First-principles data

At the r²SCAN+rVV10 level, a surface O atom (bonded to Si, and to Ru of the adsorbate; 0.5 Å below the adsorbate-free surface's top heavy atom) beside the adsorbed product of the step O-Ru(C5H5)(CO)2* + H2O → O-Ru(OH)(CO)2* + CpH (earlier: RuCpEt(CO)2 binds at O-H and loses Et as C2H6) on α-cristobalite SiO2(101) slab with single (Q3) silanols at a coverage of 4.9 nm⁻² (θ = 0.61 nm⁻²) (remark: the product may have lower forms) shows a bond length O-Si of 1.60 Å and a bond length O-Ru (to the adsorbate) of 2.03 Å.